Computed values

| Crystal | Case | Functional | Remark | Result |
|---|---|---|---|---|
| α-cristobalite SiO2(101) slab terminated by 4.9 single Si–OH groups per nm² of surface | etch step (*O)3Si(SH) + HCl(g) → (*O)2SiCl(SH) + *OH (HCl breaking the Si-O back bond), periodic slab with a lateral area of 1.63 nm² | transition-state theory on HSE06-D3(BJ)//r2SCAN+rVV10 | r2SCAN+rVV10 missed its lab check on barriers | common logarithm of the rate in s⁻¹ per empty site for crossing the barrier from the gas at 1 Torr and 25 °C -22.4; common logarithm of the rate in s⁻¹ per empty site for crossing the barrier from the gas at 1 Torr and 250 °C -11.8; common logarithm of the rate in s⁻¹ per empty site for crossing the barrier from the gas at 1 Torr and 600 °C -6.1; log₁₀ of the surface reaction rate constant k (s⁻¹) from the adsorbed state at 25 °C -19.0; log₁₀ of the surface reaction rate constant k (s⁻¹) from the adsorbed state at 250 °C -5.4; log₁₀ of the surface reaction rate constant k (s⁻¹) from the adsorbed state at 600 °C 1.8 |
| Si(111) with a full layer of H, one on each top Si atom | etch step I(g) → I (on the site's own Ge), with the surface's Ge-I parted (the first reaction of I• near the Ge-Si back bond of (*Si)GeI3), lateral cell area of 1.15 nm² | transition-state theory on r2SCAN+rVV10 | this method missed its lab check on barriers; a barrierless path may exist; another bond may react more easily; semilocal DFT tends to lower or remove radicals' barriers; without the halogen atom's spin-orbit coupling | log10 of the pseudo-first-order rate constant in s⁻¹ per free site, from the gas at 1 Torr and 250 °C 1.5; log10 of the pseudo-first-order rate constant in s⁻¹ per free site, from the gas at 1 Torr and 600 °C 2.5 |
| Si0.5Ge0.5(100)-(2×1), with one H on each dimer atom | reaction Si-H* + WF6 → Si-WF5* + HF (ligand exchange on a hydrogen-ended surface), 1.22 nm² cell | transition-state theory on HSE06-D3(BJ)//r2SCAN+rVV10 with a ωB97M-V cluster correction | not checked against measurements; a higher saddle may lie on the way; one random arrangement of the alloy | lg(r/s⁻¹) per free surface site, gas → TS, 1 Torr, 100 °C -20.2; lg(r/s⁻¹) per free surface site, gas → TS, 1 Torr, 200 °C -15.6; lg(r/s⁻¹) per free surface site, gas → TS, 1 Torr, 300 °C -12.6; lg(r/s⁻¹) per free surface site, gas → TS, 1 Torr, 400 °C -10.4; log10 k (s⁻¹) for barrier crossing from the adsorbed state, 100 °C -14.1; log10 k (s⁻¹) for barrier crossing from the adsorbed state, 200 °C -8.6 |